Computed values

Formula & Method & Remark & Activation barrier from the adsorbed reactant [eV] \\
\hline
*SiH2I → *SiHI + *H on the Co/Si-terminated CoSi(100) facet & RPBE//rev-vdW-DF2 & the top lies below the separated reactants or products & 0.24 \\
dissociation of adsorbed NiCl into adsorbed Ni and Cl on Ni(111) & rev-vdW-DF2 & this method missed its lab check & 0.23 \\